First-principles data

Formula & Symmetry & Functional & Computed band gap [eV] \\
\hline
ZnHfO$_{3}$ & Imma, #74 & r2SCAN & 3.4 \\